formula	space group	functional	result
HfIrZn	Pnma	r2SCAN	root mean square Fermi velocity 5.21 10⁵ m/s; plasma frequency ω_p along a 3.35 eV; plasma energy along the b direction 5.01 eV; ω_p (E ∥ c) 2.28 eV
Ag2 Cd1 S4 Si1	#121	r2SCAN+rVV10	ρ_calc 4.59 g/cm³; energy relative to competing phases 15 meV/atom; cohesive energy per atom 3.63 eV per atom